Computed values

Q: What does DFT (r2SCAN) give for C substituting for N (next to 1 Hf, 3 Nb and 2 Ta) in HfTaNb4N6 in Pm (1 in 12)?
A: The electronic DOS in a window of about ±0.4 eV centered on the Fermi energy is 0.294 states/eV per atom.

Q: What does DFT-PBEsol give for trigonal Cr$_{4}$Mo$_{3}$WN$_{8}$ in P$\bar{3}$m1 (remark: doubtful)?
A: The electronic DOS in a window of about ±0.4 eV centered on the Fermi energy is 0.642 states/eV per atom.

Q: What does DFT-PBE give for cubic CoNi$_{3}$Si$_{8}$ in Pm$\bar{3}$m?
A: The electronic DOS in a window of about ±0.4 eV centered on the Fermi energy is 0.195 states/eV per atom.

Q: What does DFT-PBEsol give for P substituting for N (site 2 of 4) in TaMoN2 in P3m1 (1 in 16)?
A: The electronic DOS in a window of about ±0.4 eV centered on the Fermi energy is 0.323 states/eV per atom.

Task: estimate the DFT (LDA) result for Cd at the Al position (CdAl) in trigonal In$_{2}$AlAsSb$_{2}$ in P3m1 (on 1 of 4 sublattice sites).
Answer: electronic DOS in a window of about ±0.4 eV centered on the Fermi energy 0.156 states/eV per atom

Q: What does DFT-PBEsol give for Zn at the In position (ZnIn) in cubic AuInGa in F$\bar{4}$3m (on 1 of 8 sublattice sites) (remark: doubtful)?
A: The electronic DOS in a window of about ±0.4 eV centered on the Fermi energy is 0.307 states/eV per atom.

Task: estimate the DFT-PBEsol result for the neutral Ti vacancy (VTi) in monoclinic TiNbMoSi$_{6}$ in P2 (36-atom supercell).
Answer: electronic DOS in a window of about ±0.4 eV centered on the Fermi energy 0.310 states/eV per atom

Q: What does r2SCAN+rVV10 give for trigonal TaMoS$_{3}$Se in P3m1?
A: The electronic DOS in a window of about ±0.4 eV centered on the Fermi energy is 0.360 states/eV per atom.

Q: What does DFT (LDA) give for Zr at the Th position (ZrTh) in hexagonal ThRhGa in P$\bar{6}$2m (16.7% Zr doping)?
A: The electronic DOS in a window of about ±0.4 eV centered on the Fermi energy is 0.678 states/eV per atom.

Task: estimate the vdW-DF result for trigonal HfMoC in P31m.
Answer: electronic DOS in a window of about ±0.4 eV centered on the Fermi energy 0.522 states/eV per atom

Task: estimate the DFT (LDA) result for Fe7Co in Im-3m.
Answer: electronic DOS in a window of about ±0.4 eV centered on the Fermi energy 0.950 states/eV per atom, spin polarization ratio near the Fermi energy 14.84 % and highest spin magnetic moment among all atomic sites 2.371 μ_B

Task: estimate the PBE+D3(BJ) result for HfMoS2Te2 in P3m1.
Answer: electronic DOS in a window of about ±0.4 eV centered on the Fermi energy 0.424 states/eV per atom

Q: What does DFT (LDA) give for orthorhombic Tl$_{3}$Zn in Imm2?
A: The electronic DOS in a window of about ±0.4 eV centered on the Fermi energy is 0.431 states/eV per atom, the Drude ħω_p (rms average over x, y and z) is 6.882 eV and the directionally averaged resistivity–mean free path product is 11.63 10⁻¹⁶ Ω m².

Q: What does DFT (LDA) give for B substituting for C in ScNbCS in R3m (25% B)?
A: The electronic DOS in a window of about ±0.4 eV centered on the Fermi energy is 0.400 states/eV per atom.

Q: What does DFT (LDA) give for trigonal GeSi$_{3}$C$_{3}$Sn in P3m1?
A: The electronic DOS in a window of about ±0.4 eV centered on the Fermi energy is 0.136 states/eV per atom.

Q: What does vdW-DF-cx give for Si at the Al position (SiAl) (site 7 of 7) in triclinic WAl$_{4}$ in P1 (on 1 of 24 sublattice sites) (remark: doubtful)?
A: The electronic DOS in a window of about ±0.4 eV centered on the Fermi energy is 0.238 states/eV per atom.

Q: What does revPBE give for LuYIr6BC3 in P-6m2?
A: The electronic DOS in a window of about ±0.4 eV centered on the Fermi energy is 0.399 states/eV per atom.

Q: What does vdW-DF-cx give for Sc at the Zr position (ScZr) in rhombohedral Hf$_{3}$Zr$_{2}$C$_{5}$ in R$\bar{3}$m (16.7% Sc doping)?
A: The electronic DOS in a window of about ±0.4 eV centered on the Fermi energy is 0.164 states/eV per atom.

Task: estimate the DFT (LDA) result for monoclinic WAsBr in Pm.
Answer: electronic DOS in a window of about ±0.4 eV centered on the Fermi energy 0.448 states/eV per atom

Task: estimate the DFT (r2SCAN) result for Zn at a substitutional site (ZnFe) in bcc Fe in Im$\bar{3}$m (12.5% Zn doping).
Answer: electronic DOS in a window of about ±0.4 eV centered on the Fermi energy 0.600 states/eV per atom, spin polarization ratio near the Fermi energy -47.61 %, total magnetization of the cell 17.89 μ_B and highest spin magnetic moment among all atomic sites 2.658 μ_B

Q: What does DFT-PBE give for a neutral Sn vacancy in TaSiCSn in Pmm2 (32-atom cell)?
A: The electronic DOS in a window of about ±0.4 eV centered on the Fermi energy is 0.445 states/eV per atom.

Q: What does DFT-PBEsol give for the neutral H interstitial (H$_{\mathrm{i}}$) in rhombohedral HfTaC$_{2}$ in R$\bar{3}$m (28-atom supercell)?
A: The electronic DOS in a window of about ±0.4 eV centered on the Fermi energy is 0.260 states/eV per atom.

Task: estimate the optB88-vdW result for Sn at the Mg position (SnMg) (next to 10 Mg and 2 Pb) in hexagonal Mg$_{5}$Pb in P$\bar{6}$2m (on 1 of 30 sublattice sites).
Answer: electronic DOS in a window of about ±0.4 eV centered on the Fermi energy 0.416 states/eV per atom

Q: What does DFT-PBEsol give for rhombohedral HfZr$_{2}$TiN$_{4}$ in R3m?
A: The electronic DOS in a window of about ±0.4 eV centered on the Fermi energy is 0.332 states/eV per atom.